Simulation summary

Compound  Symmetry  Theory  Result  experiment
rhombohedral BFO  -  r2SCAN+U+rVV10  density 8.42 g/cm³; energy above competing phases -6 meV/atom  density = 8.33 g/cm³ (rhombohedral R3c, powder, X-ray density, XRD Rietveld)
Ba4InBi4  P42/nmc, #137  r2SCAN  density 6.35 g/cm³; energy above competing phases 43 meV/atom; cohesive energy 3.16 eV/atom; states at Fermi level 0.55 per eV per atom  -
Ca3Al  Pm-3m, #221  r2SCAN  density 1.92 g/cm³; energy above competing phases 120 meV/atom; cohesive energy 2.51 eV/atom; states at Fermi level 0.95 per eV per atom  Ca3Al (amorphous): density = 1.8 g/cm³
HgSn2As2  C2/m  r2SCAN+rVV10  density 7.64 g/cm³; cohesive energy 2.78 eV/atom; states at Fermi level 0.268 per eV per atom  -
Ca5Ni2P  I4/mcm  r2SCAN  density 2.96 g/cm³; cohesive energy 3.29 eV/atom; states at Fermi level 0.328 per eV per atom  -
YPd2Sn  Pnma  r2SCAN  density 8.50 g/cm³; energy above competing phases 50 meV/atom; cohesive energy 4.75 eV/atom; states at Fermi level 0.29 per eV per atom  -
Ca2HfO4  C2/m, #12  r2SCAN  density 4.91 g/cm³; energy above competing phases 168 meV/atom; cohesive energy 6.49 eV/atom  -
W5N6  P63/mcm, #193  r2SCAN  density 14.41 g/cm³; energy above competing phases 10 meV/atom; cohesive energy 6.74 eV/atom; states at Fermi level 0.07 per eV per atom  -
Ta2Nb2C3  C2/m, #12  r2SCAN  density 11.11 g/cm³; energy above competing phases 10 meV/atom; cohesive energy 8.07 eV/atom; states at Fermi level 0.36 per eV per atom  -
YBiSn2O7  Imma, #74  r2SCAN+rVV10  density 7.46 g/cm³; energy above competing phases 6 meV/atom; cohesive energy 5.38 eV/atom  -
MgSb2Se4  C2/m  r2SCAN+rVV10  density 5.18 g/cm³; energy above competing phases -3 meV/atom; cohesive energy 3.23 eV/atom  -
Ta2Se3  P21/m  r2SCAN  density 9.77 g/cm³; energy above competing phases 19 meV/atom; cohesive energy 5.55 eV/atom; states at Fermi level 0.38 per eV per atom  density = 10.04 g/cm³ (Mo2S3 type, X-ray density, X-ray diffraction)
CaGa2P2  P63/mmc  r2SCAN  density 3.83 g/cm³; energy above competing phases -34 meV/atom; cohesive energy 3.72 eV/atom  density = 3.853 g/cm³ (hexagonal, single crystal, 200 K, X-ray density)
Pt3ZnB  Cmcm, #63  r2SCAN  density 15.96 g/cm³; energy above competing phases 85 meV/atom; cohesive energy 5.28 eV/atom; states at Fermi level 0.28 per eV per atom  -
Nb-1212 (Sr2GdCu2NbO8)  I4/mcm, #140  r2SCAN+U  density 6.49 g/cm³; energy above competing phases 5 meV/atom  -
CsTbBeSe3  Cmcm  r2SCAN  density 5.04 g/cm³; energy above competing phases 12 meV/atom  -
Ni5Si3  P63/mcm, #193  r2SCAN  density 7.05 g/cm³; energy above competing phases 38 meV/atom; cohesive energy 5.14 eV/atom; states at Fermi level 0.38 per eV per atom  -
ilmenite-type cadmium metagermanate  -  r2SCAN  density 6.83 g/cm³; energy above competing phases 12 meV/atom; cohesive energy 4.33 eV/atom  CdGeO3 (diopside type, C2/c): density = 5.7 g/cm³ (direct density measurement)
BaCu2Ge  R-3m, #166  r2SCAN  density 6.35 g/cm³; energy above competing phases 79 meV/atom; cohesive energy 3.71 eV/atom; states at Fermi level 0.39 per eV per atom  -
MgHg4Te5  I-4, #82  r2SCAN  density 6.94 g/cm³; energy above competing phases 10 meV/atom; cohesive energy 1.85 eV/atom  -
Y4BSe3  Cmmm  r2SCAN+rVV10  density 5.48 g/cm³; energy above competing phases 12 meV/atom; cohesive energy 5.69 eV/atom; states at Fermi level 0.24 per eV per atom  -
EuB2S4  P21/c, #14  r2SCAN  density 3.86 g/cm³; energy above competing phases -7 meV/atom; cohesive energy 4.84 eV/atom  -
La2PtO4  Cmce, #64  r2SCAN  density 8.35 g/cm³; energy above competing phases 36 meV/atom; cohesive energy 6.37 eV/atom  -
CrGeO4  C2/m, #12  r2SCAN+U  density 5.52 g/cm³; energy above competing phases 32 meV/atom; states at Fermi level 0.02 per eV per atom  -